| Crystal | Space group | Functional | Result |
|---|---|---|---|
| orthorhombic Ba5As2OSe | Cmc2_1, #36 | r2SCAN+rVV10 | C44 11.4 GPa; C55 26.1 GPa; C66 19.0 GPa |
| triclinic YSc3Hf | P-1, #2 | r²SCAN | C44 38.7 GPa; C55 31.1 GPa; C66 35.3 GPa; C14 3.2 GPa; C15 1.3 GPa; C16 -2.6 GPa |
| hexagonal ThCd2 | P6/mmm, #191 | r²SCAN | C11 135 GPa; C12 46.0 GPa; C13 49.3 GPa; C33 93.4 GPa; C44 38.5 GPa |
| orthorhombic MgPdZn2Ga | Cmcm, #63 | r²SCAN | C44 47.6 GPa; C55 74.5 GPa; C66 16.1 GPa |
| triclinic copper selenite | P-1, #2 | r²SCAN | C45 7.6 GPa; C46 -0.1 GPa; C56 2.6 GPa |
| monoclinic Y6GeTe3Se2 | C2/m, #12 | r2SCAN+rVV10 | C44 59.8 GPa; C55 59.9 GPa; C66 44.8 GPa; C15 -23.5 GPa; C25 23.3 GPa; C35 0.1 GPa |
| monoclinic SnNSe | P2_1/c, #14 | r2SCAN+rVV10 | C11 14.4 GPa; C12 -0.7 GPa; C13 2.2 GPa; C22 46.4 GPa; C23 23.5 GPa; C33 45.9 GPa |
| triclinic iron vanadate | P-1, #2 | r2SCAN+U+rVV10 | C11 183 GPa; C12 72.7 GPa; C13 66.3 GPa; C22 156 GPa; C23 53.0 GPa; C33 177 GPa |
| monoclinic La2NiAuZn | P2_1/m, #11 | r²SCAN | C44 21.2 GPa; C55 18.0 GPa; C66 6.5 GPa; C15 0.9 GPa; C25 6.0 GPa; C35 10.3 GPa |
| trigonal Y3Bi2Sb | P-3m1, #164 | r2SCAN+rVV10 | C11 110 GPa; C12 31.4 GPa; C13 45.0 GPa; C33 97.2 GPa; C44 53.0 GPa; C14 19.1 GPa |
| tetragonal WMo | P4/nmm, #129 | r²SCAN | C11 521 GPa; C12 189 GPa; C13 183 GPa; C33 526 GPa; C44 128 GPa; C66 129 GPa |
| monoclinic La3SnO3 | C2/m, #12 | r²SCAN | C44 38.0 GPa; C55 40.8 GPa; C66 37.6 GPa; C15 7.9 GPa; C25 -0.2 GPa; C35 -12.5 GPa |